| Crystal | Case | Theory | Remark | Local s spin magnetization inside the PAW sphere [electrons] | p-projected spin density integrated over the atomic PAW sphere [electrons] |
|---|---|---|---|---|---|
| InGaZnO₄ in the amorphous phase | O atom (neighbours Ga at 1.82 Å (which has 3 O), Ga at 1.83 Å (4 O), In at 2.17 Å (6 O); 2.75 Å from the defect) at an O vacancy (charge +1; the missing O was bonded to 1 Ga and 3 Zn; nearest metals Ga at 1.6 Å, Zn at 2.0 Å, Zn at 2.7 Å, Zn at 2.8 Å and Ga at 3.6 Å) | r2SCAN | a learned potential made the glass; this form is never the stable one in HSE06 | 0.003 | 0.055 |